formula, space group, system, method, remark, result
In2GaAl3N6, R3, "C substituting for N (site 2 of 4), 1 in 24", DD-r2SCANH, -, calculated energy gap between occupied and unoccupied states 1.657 eV; M_tot per cell 1 μB; largest on-site spin moment 0.425 μB
Mg4STe3, Pmm2, "P substituting for S, 1 in 4", DD-RSH-CAM, -, calculated energy gap between occupied and unoccupied states 1.603 eV; M_tot per cell 1 μB; largest on-site spin moment 0.329 μB
Pb7SSe4Te2, No. 42, "In(Pb) center (site 3 of 7), 1-in-14 replacement", hybrid DFT (HSE06), -, calculated energy gap between occupied and unoccupied states 0.000 eV
Mo3VS6Se2, No. 187, "Bi(Mo) center (site 2 of 2), 1-in-9 replacement", DFT (LDA), -, calculated energy gap between occupied and unoccupied states 0.000 eV
InGa2As2Sb, No. 119, "Mg(Ga) center, 1-in-10 replacement", TM, -, calculated energy gap between occupied and unoccupied states 0.000 eV
SnGeSi2O8, No. 3, "vanadium substituting for tin, 1-in-4 replacement", DFT-PBEsol, -, calculated energy gap between occupied and unoccupied states 0.254 eV
In7P6Sb, No. 160, "neutral V(P) center (site 2 of 6), periodic cell with 42 atoms", r2SCAN+D3(BJ)-ATM, "doubtful: the moment doesn't fit the electron count, so bands are partly filled on this k-mesh", calculated energy gap between occupied and unoccupied states 0.000 eV
Cd3Hg2Se2Te3, No. 8, "vanadium substituting for cadmium (next to 4 Te), 1-in-9 replacement", hybrid DFT (HSE06), -, calculated energy gap between occupied and unoccupied states 0.308 eV; M_tot per cell 3 μB; largest on-site spin moment 2.643 μB
TiSe2, -, "P substituting for Se in a sheet, 1 in 24", DFT (r2SCAN), -, calculated energy gap between occupied and unoccupied states 0.000 eV
perovskite zinc metagermanate, No. 62, "Co(Ge) center, 1-in-8 replacement", DFT-PBEsol, -, calculated energy gap between occupied and unoccupied states 0.000 eV
beta-aluminium titanate, No. 63, "Mo(Ti) center, 1-in-6 replacement", DD-r2SCANH, -, calculated energy gap between occupied and unoccupied states 3.671 eV; M_tot per cell 2 μB
Sr3Sn2O7, No. 63, "Ag(Sn) center, 1-in-8 replacement", SOGGA11-X, -, calculated energy gap between occupied and unoccupied states 3.187 eV; M_tot per cell 1 μB; largest on-site spin moment 0.349 μB